| Compound | Space group | Case | Theory | Remark | Result |
|---|---|---|---|---|---|
| MoFe2B4 | No. 71 | (1 1 2) surface | PET-MAD, on structures that it relaxed and DFT didn't | on (112), next to B and Fe | dissociative adsorption barrier of gas-phase N2 (MLIP, on MLIP-relaxed structures) 1.52 eV; N2 dissociation barrier from the adsorbed state, with energies and relaxed structures from a machine-learned interatomic potential 2.29 eV; N2 dissociation TS energy from a machine-learning potential on structures it optimized 1.524 eV |
| FeCo4Ga3 | P4/mmm | (110) surface | PET-MAD, on structures that it relaxed and DFT didn't | on (110), with the saddle 0.37 eV below the gas | dissociative adsorption barrier of gas-phase N2 (MLIP, on MLIP-relaxed structures) 0.00 eV |
| Mn2Co4GaGe | No. 166 | (11-20) surface | PET-MAD, on structures that it relaxed and DFT didn't | on (11−20), with the saddle 0.69 eV below the gas | dissociative adsorption barrier of gas-phase N2 (MLIP, on MLIP-relaxed structures) 0.00 eV |
| Zr4Co2In5 | No. 10 | (1 0 -1) surface | PET-MAD, on structures that it relaxed and DFT didn't | on (10−1), next to In and Zr | dissociative adsorption barrier of gas-phase N2 (MLIP, on MLIP-relaxed structures) 1.42 eV; N2 dissociation barrier from the adsorbed state, with energies and relaxed structures from a machine-learned interatomic potential 1.79 eV; N2 dissociation TS energy from a machine-learning potential on structures it optimized 1.42 eV; MLIP energy of adjacent coadsorbed N2 fragments (MLIP-relaxed structures) 0.48 eV |